Q: What does r²SCAN give for Tb5Si3C [No. 193]?
A: The Tb 5d projected DOS at the Fermi level (states/eV per Tb atom) is 0.72, the Si 3p projected DOS at the Fermi level (states/eV per Si atom) is 0.70 and the C 2p projected DOS at the Fermi level (states/eV per C atom) is 0.82.

Task: estimate the r²SCAN result for ScFeRh14 [No. 123].
Answer: Sc 3d projected DOS at the Fermi level (states/eV per Sc atom) 0.29, Fe 3d projected DOS at the Fermi level (states/eV per Fe atom) 0.51 and Rh 4d projected DOS at the Fermi level (states/eV per Rh atom) 1.10

Q: What does r²SCAN give for SrYIr4 [No. 216]?
A: The Sr 4d projected DOS at the Fermi level (states/eV per Sr atom) is 0.14, the Y 4d projected DOS at the Fermi level (states/eV per Y atom) is 0.22 and the Ir 5d projected DOS at the Fermi level (states/eV per Ir atom) is 1.29.

Q: What does r²SCAN give for Mg2Pd5SnSi2 [No. 127]?
A: The Pd 4d projected DOS at the Fermi level (states/eV per Pd atom) is 0.19, the Sn 5s projected DOS at the Fermi level (states/eV per Sn atom) is 0.069, the Sn 5p projected DOS at the Fermi level (states/eV per Sn atom) is 0.39 and the Si 3p projected DOS at the Fermi level (states/eV per Si atom) is 0.43.

Task: estimate the r²SCAN result for HfTi6Sn [Amm2].
Answer: Hf 5d projected DOS at the Fermi level (states/eV per Hf atom) 0.61, Ti 3d projected DOS at the Fermi level (states/eV per Ti atom) 0.75, Sn 5s projected DOS at the Fermi level (states/eV per Sn atom) 0.016 and Sn 5p projected DOS at the Fermi level (states/eV per Sn atom) 0.13

Q: What does r²SCAN give for Cu5Au6Zn [No. 71]?
A: The Cu 3d projected DOS at the Fermi level (states/eV per Cu atom) is 0.10, the Au 5d projected DOS at the Fermi level (states/eV per Au atom) is 0.085 and the Zn 3d projected DOS at the Fermi level (states/eV per Zn atom) is 0.006.

Q: What does r²SCAN give for VRu3P2 [No. 26]?
A: The V 3d projected DOS at the Fermi level (states/eV per V atom) is 0.34, the Ru 4d projected DOS at the Fermi level (states/eV per Ru atom) is 0.36 and the P 3p projected DOS at the Fermi level (states/eV per P atom) is 0.036.

Q: What does r²SCAN give for Co3GaAl2 [No. 123]?
A: The Co 3d projected DOS at the Fermi level (states/eV per Co atom) is 0.28, the Ga 4s projected DOS at the Fermi level (states/eV per Ga atom) is 0.005, the Ga 4p projected DOS at the Fermi level (states/eV per Ga atom) is 0.080 and the Al 3p projected DOS at the Fermi level (states/eV per Al atom) is 0.080.

Q: What does r²SCAN give for La3Al2 [No. 71]?
A: The La 5d projected DOS at the Fermi level (states/eV per La atom) is 0.74, the La 4f projected DOS at the Fermi level (states/eV per La atom) is 0.074 and the Al 3p projected DOS at the Fermi level (states/eV per Al atom) is 0.23.

Task: estimate the r²SCAN result for Zr8Co2Ru [No. 12].
Answer: Zr 4d projected DOS at the Fermi level (states/eV per Zr atom) 0.69, Co 3d projected DOS at the Fermi level (states/eV per Co atom) 0.45 and Ru 4d projected DOS at the Fermi level (states/eV per Ru atom) 0.33

Task: estimate the r²SCAN result for Cu8TeS5 [F-43m].
Answer: Cu 3d projected DOS at the Fermi level (states/eV per Cu atom) 0.23, Te 5s projected DOS at the Fermi level (states/eV per Te atom) 0.005, Te 5p projected DOS at the Fermi level (states/eV per Te atom) 0.53 and S 3p projected DOS at the Fermi level (states/eV per S atom) 0.30

Q: What does r²SCAN give for Hf3B2Bi [No. 194]?
A: The Hf 5d projected DOS at the Fermi level (states/eV per Hf atom) is 0.28, the B 2p projected DOS at the Fermi level (states/eV per B atom) is 0.19, the Bi 6s projected DOS at the Fermi level (states/eV per Bi atom) is 0.012 and the Bi 6p projected DOS at the Fermi level (states/eV per Bi atom) is 0.29.

Q: What does r2SCAN+rVV10 give for Y4SiI5 [C2/m]?
A: The Y 4d projected DOS at the Fermi level (states/eV per Y atom) is 0.74, the Si 3p projected DOS at the Fermi level (states/eV per Si atom) is 0.043 and the I 5p projected DOS at the Fermi level (states/eV per I atom) is 0.040.

Task: estimate the r2SCAN+rVV10 result for Y5Sb4S [No. 71].
Answer: Y 4d projected DOS at the Fermi level (states/eV per Y atom) 0.36, Sb 5s projected DOS at the Fermi level (states/eV per Sb atom) 0.002, Sb 5p projected DOS at the Fermi level (states/eV per Sb atom) 0.083 and S 3p projected DOS at the Fermi level (states/eV per S atom) 0.031

Q: What does r²SCAN give for SrZnAl [No. 12]?
A: The Sr 4d projected DOS at the Fermi level (states/eV per Sr atom) is 0.64, the Zn 3d projected DOS at the Fermi level (states/eV per Zn atom) is 0.009 and the Al 3p projected DOS at the Fermi level (states/eV per Al atom) is 0.66.

Task: estimate the r²SCAN result for YScCu [No. 62].
Answer: Y 4d projected DOS at the Fermi level (states/eV per Y atom) 0.73, Sc 3d projected DOS at the Fermi level (states/eV per Sc atom) 0.76 and Cu 3d projected DOS at the Fermi level (states/eV per Cu atom) 0.058